Simulation summary

compound  symmetry  case  theory  remark  result
AlTcHf2  P4/mmm, no. 123  -  r2SCAN meta-GGA  -  magnetic moment 0.00 μ_B/atom
NiCu2TeO6  Ibca, no. 73  temperature: 300  r2SCAN+U  without scattering by spins  largest principal value of the r2SCAN+U BTE lattice thermal conductivity tensor at 300 K 1.54 W m⁻¹ K⁻¹; directionally averaged isotopically pure lattice thermal conductivity κ_lat at 300 K from the Boltzmann transport equation with r²SCAN+U 1.53 W m⁻¹ K⁻¹; r2SCAN+U phonon thermal conductivity in the a direction at 300 K from Boltzmann transport theory 1.54 W m⁻¹ K⁻¹; r2SCAN+U phonon thermal conductivity in the b direction at 300 K from the Boltzmann transport equation 1.51 W m⁻¹ K⁻¹; phonon thermal conductivity in the c direction at 300 K from the BTE with r2SCAN+U force constants 1.53 W m⁻¹ K⁻¹